Computed values

1. Fe2Co2Pd (I4/mmm), (110) surface, 7.9 Å film: PBEsol mean density of states in a window of roughly ±0.2 eV centred on E_F 0.866 states/eV per atom, spin polarization near the Fermi level -57.53 %, largest atomic spin magnetic moment 2.807 μ_B
2. monoclinic Ca5SrSe6 (C2/m, #12), As_{Se} center (site 1 of 2), 1 out of 18: PBEsol substitution energy E_sub 2.99 eV
3. (100) tetragonal Ir8Hf surface (I4/mmm, #139), slab thickness = 8.2 Å: r2SCAN+SOC work function φ 4.83 eV
4. orthorhombic Ga4Pd3IrCa2 (C222, #21), Cd_{Ga} center (site 1 of 3), 1 out of 12: HSE06 substitution energy E_sub 0.60 eV
5. orthorhombic ZnMg2S2Se (Cmc2_1, #36): PBEsol unit-cell parameter a 11.95 Å, lattice parameter b 6.953 Å, cell length c 6.508 Å, crystallographic density D_x 3.159 g/cm^3, mean nearest-neighbour (NN) spacing 2.388 Å, avg. distance from Se to its 4 NNs 2.504 Å
6. InCu2Zr, (110) thin film, approx. thickness 9 Å, Au instead of the outermost Cu: HSE06 calculated band-gap energy 0.00 eV
7. hexagonal Al6CoSi2 (P-62m, #189), Ge_{Si} center, dopant: Ge, 16.7%: r2SCAN mean density of states in a window of roughly ±0.4 eV centred on E_F 0.234 states/eV per atom
8. Y3Ni2CuAl3 (P-62m), (10-10) surface, 18.1 Å film: MACE-MPA-0 (machine-learned potential) surface formation energy 1.35 J/m^2